defect chalcopyrite HgAl2Se4 (space group No. 82), Se on the Hg site (SeHg) by r²SCAN with HSE06 band edges → (+/2+) defect level above the top of the valence band 0.32 eV, (+/2+) defect level below the bottom of the conduction band 2.09 eV, (0/+) defect level above the top of the valence band 0.83 eV, (0/+) defect level below the bottom of the conduction band 1.58 eV, (2-/0) defect level above the top of the valence band 1.87 eV, (2-/0) defect level below the bottom of the conduction band 0.54 eV
monoclinic strontium gallium phosphide Sr3Ga2P4 (space group No. 15), Si substitutional on Ga (SiGa) by r²SCAN with HSE06 band edges → (0/+) defect level above the top of the valence band 1.55 eV, (0/+) defect level below the bottom of the conduction band 0.22 eV, (-/0) defect level above the top of the valence band 1.59 eV, (-/0) defect level below the bottom of the conduction band 0.19 eV
wurtzite ZnO, defect pair of a missing Zn atom and an In substitutional on Zn (VZn–InZn) by DFT-HSE06 → M_tot (q = +1) 2 μ_B, M_tot (q = 0) 1 μ_B, M_tot (q = -1) 0 μ_B
cubic BN (space group No. 216), defect pair of an O substitutional on N and an O substitutional on N (ON–ON) by DFT-r2SCAN → ΔE relative to the closest pair (lowest found, q = +2, d = 3.61 Å) -0.21 eV
rhombohedral CuAsCl (space group No. 166) by DFT-HSE06 → calculated monolayer bandgap Eg 1.25 eV
CuWO4 (space group P-1), (01-1) surface, ending in O over Cu, from the bulk band edges by DFT-r2SCAN → IP 6.56 eV
rhombohedral potassium platinum sulfide KPt2S3 (space group No. 166), Se substitutional on S (SeS), in the growth that favours it most by r²SCAN with HSE06 band edges → ΔHf (EF = E_VBM + Eg/2) 0.06 eV
berndtite (SnS2) (space group No. 164), missing Sn atom (VSn) by r²SCAN+rVV10 with HSE06 band edges → (0/2+) defect level above the top of the valence band 1.11 eV, (0/2+) defect level below the bottom of the conduction band 1.21 eV, (2-/0) defect level above the top of the valence band 2.11 eV, (2-/0) defect level below the bottom of the conduction band 0.21 eV
monoclinic Ca2ScHfBi4 intermetallic (space group No. 10), (100) face, Bi termination above CaSc by r²SCAN+rVV10 → E_vac − EF 4.95 eV
monoclinic TlZnPO4 (space group No. 4), (100) face, Tl termination above O, from the bulk band edges by DFT-HSE06 → IP 6.90 eV
Sr2TbAlSe5 (space group Cmc21), Li on Sr's site, site 4a at 0 0.12 0 by r²SCAN+rVV10 with HSE06 band edges (remark: 4f levels left out) → (-/0) defect level above the top of the valence band 0.48 eV, (-/0) defect level below the bottom of the conduction band 1.98 eV
monoclinic Ga2O3, defect pair of a Li substitutional on Ga and a C substitutional on O (LiGa–CO) by DFT-r2SCAN (remark: C_O–Li_Ga(0) has rearranged away from the named sites; C_O–Li_Ga(-1) has rearranged away from the named sites) → metastable (-/0) defect level above the top of the valence band 2.42 eV
Cu2MgSiTe3S (space group Cm), (11-1) surface, ending in half a plane of Mg over S, from the bulk band edges by DFT-HSE06 → IP 5.95 eV
θ-Al2O3, diffusion of interstitial Ar, q=0 by DFT-r2SCAN → migration energy along [0 1 0] 0.36 eV, two-dimensional migration barrier ΔEm in the (1 0 0) plane (upper limit) 3.20 eV, upper bound to the energy barrier for migration in three dimensions 3.25 eV
Sc2O2S (space group P63/mmc), N on S's site by r²SCAN with HSE06 band edges → (-/0) defect level above the top of the valence band 1.15 eV, (-/0) defect level below the bottom of the conduction band 2.04 eV
AgCuS (space group Pnma), Co on Cu's site by r²SCAN with HSE06 band edges → E_ZPL (electron capture, initial charge +1) 0.80 eV, lattice reorganization energy λ (e⁻ capture, initial q = +1) 0.16 eV, ⟨ħω⟩ (e⁻ capture, initial q = +1) 19 meV, lower bound on the Huang–Rhys factor S for electron capture in charge state +1 8.3, classical nonradiative multiphonon (NMP) barrier for electron capture in charge state +1 0.64 eV, luminescence band maximum for radiative capture of an electron by the defect with charge +1 0.64 eV